First-principles data

| crystal | case | functional | remark | result |
|---|---|---|---|---|
| WOF₄* + Si(CH₃)₃* → WOF₃* + SiF(CH₃)₃* on W(110) | - | RPBE//rev-vdW-DF2 | this method puts whole depositions too far uphill | ΔE of reaction with adsorbates at infinite separation -0.85 eV |
| BCl₃/AlN(101̄0)-(NH₂,H) with one NH₂ on every top Al and one H on every top N | molecular adsorption, coverage 1.08 nm⁻² | HSE06-D3//r2SCAN+rVV10 | not checked against measurements | Ead (negative values indicate attraction to the surface) -1.88 eV |
| cleavage of the Si–H bond in the Si(SiH₃)₃–H cluster model of silicon by F⁻ in aqueous solution | with 4 extra explicit water molecules and 1 M etchant, via an associative route | ωB97M-V/C-PCM//B3LYP-D4 | this method missed its lab check; the change with temperature is unreliable | log10 k (Eyring, per bond, k in s⁻¹, 80 °C, 1 M etchant) -7.5 |
| amorphous oxide of In and Zn in the atomic ratio 1:1 | Zn atom (bonded to 4 O; 3.22 Å from the defect) at interstitial H (charge -1; as a hydroxyl; nearest metals Zn at 2.3 Å, In at 2.5 Å, Zn at 2.5 Å, Zn at 2.7 Å and In at 3.0 Å) | r2SCAN | such values missed their lab check; a learned potential made the glass; it may ionize in a larger cell; metals trap two of the electrons, and in HSE06 such forms are almost never as stable as charge +1; includes a lasting rearrangement of the glass | ⁶⁷Zn quadrupolar coupling constant C_Q 14.0 MHz; asymmetry ηQ of the quadrupole coupling tensor 0.42 |
| reaction Ni(CH2CHCH2)Cp(g) + 3 CH3CH2OH(g) → Ni(s) + 8/3 CH3CHCH2(g) + 3 CH3CHO(g) | - | rev-vdW-DF2 | this method missed its lab check, putting depositions too far uphill | reaction energy (electronic) 0.39 eV; ΔG_rxn (200 °C, each gas at 1 bar) -1.47 eV; ΔG_rxn (300 °C, each gas at 1 bar) -1.80 eV; ΔG_rxn (400 °C, each gas at 1 bar) -2.13 eV |
| OH-bearing amorphous InGaZnO₄ in reconstructed form, with HF added at 3.4 per nm² | recoil ejection of Zn from the surface, θ = 0° kick along the outward normal to Zn, 10.38 eV, anchored by 3 Zn-O and 1 Zn-F bonds, 1.29 Å below the highest atom, 1.16 nm² cell, 0 K, single trajectory | r2SCAN molecular dynamics | may be off, as the trajectory didn't conserve energy well; a learned potential made the glass | increase in potential energy at t = 194.8 fs 8.05 eV; increase in potential energy at t = 221.8 fs 7.37 eV; increase in potential energy at t = 251.83 fs 6.60 eV; increase in potential energy at t = 285.1 fs 7.01 eV |
| one tungsten adatom on a 1×1 commensurate copper overlayer two atomic layers thick on Ru(0001) | - | transition-state theory on RPBE | not checked against measurements; the adatom is metastable, as it's lower once it enters or rearranges the surface; it's partly embedded in the top layer; functionals disagree on its spin; the added element's arrangement is assumed; the prefactor is assumed, and may be tenfold off; only a scale, as the barrier is under 3 kT | surface-diffusion hop rate per path, lowest-barrier direction, 250 °C 6.1e+11 s⁻¹; surface-diffusion hop rate per path, lowest-barrier direction, 400 °C 1.5e+12 s⁻¹ |
| Sb on Zr's site in amorphous Ru50Zr50 | mean over sites | PBEsol on r2SCAN geometries | not checked against measurements; a learned potential made the glass; only 1 site gave a value; sites were chosen for an easy hop of the host's atom | attractive interaction energy with a neighbouring Zr vacancy (negative if repulsive) 0.30 eV; vacancy-mediated migration barrier into an adjacent Zr vacancy 0.32 eV |
| Zr₂Al₂O₇ (amorphous) | reaction Zr-O + HCl → Zr-Cl + H-O of one molecule with one Zr-O bond, one representative 2.17 Å bond, the attacked zirconium having 8 O neighbours and the leaving O having 1 Al and 2 Zr neighbours at 97° and 112° from the bond, in the reacted configuration | r2SCAN+rVV10 | a learned potential made the glass; other bonds change too; the molecule splits at another bond first; the attacked bond doesn't fully break | Bader charge on Zr at the site of attack 2.64 e; Bader charge of the leaving oxygen -1.42 e; AIM charge on the chlorine atom from the reactant molecule -0.74 e; partial charge (Bader) on the transferred H 0.63 e |
| wurtzite zinc oxide | point defect As_O, total magnetic moment 2 μB for q = +1 and 1 μB for q = 0 | HISS | such values missed their lab check | full width at half maximum of the emission band at 0 K for hole capture at charge 0 0.38 eV |
| CH₃N(CH₃)CH₂CH₂NCH₂* → CH₃N(CH₃)CH₂CH₂N* + CH₂* on Co/Si-terminated CoSi₂(110) | - | optB88-vdW//rev-vdW-DF2 | not checked against measurements | ΔE of reaction with adsorbates at infinite separation -0.89 eV |
| Mg diffusion along the Cu(111)/Ru(0001) coincidence interface | 13:12 coincidence cell, rotation angle 16.1°, Ru strained by -2.7% and -2.7% | PBEsol | the same calculation in r2SCAN missed its lab check; an idealized interface | Q ∥ [1̄01] (incl. any defect formation) 1.57 eV; Q ∥ [12̄1] (incl. any defect formation) 1.57 eV; activation energy in the easiest direction minus the bulk value -0.30 eV; activation energy of the triple product sδD_gb minus that of bulk diffusion (easiest direction) -0.50 eV |